First-principles data

Q: What does r²SCAN give for ScHf8Zr12Nb6N27 [Fm-3m]?
A: The atomic volume is 11.6 A^3/atom.